Simulation summary

HfSiCSn (No. 156) by GGA-PBEsol => average volume per atom 18.4 Å3/atom
AsTe2 (No. 12) by r²SCAN => enthalpy of formation 0.06 eV atom⁻¹
Mg2Pd2Al (No. 71) by optB88-vdW => DOS within ~0.2 eV of E_F 0.377 states/eV per atom
GaAl3SbAs3 (R3m) by HSE => calculated smallest direct gap 1.360 eV, direction-averaged hole mass m_h (harmonic mean) 0.206 m0
Mg7Sn (No. 187) by HSE (remark: doubtful) => DOS within ~0.2 eV of E_F 0.410 states/eV per atom
Ti5Rh (No. 123) by vdW-DF-cx (remark: doubtful: it includes the strain energy of another functional's geometry) => enthalpy of formation -0.28 eV atom⁻¹
Cd4HgS4Te (No. 119) by AM05+U (remark: doubtful: the gap is so narrow that the bands may be inverted) => direction-averaged hole mass m_h (harmonic mean) 0.152 m0
Pd2AuZn3 (No. 123), 5 GPa by GGA-PBEsol => minimum optical phonon frequency ω_min at the Γ point (imaginary modes negative) 68.22 cm^-1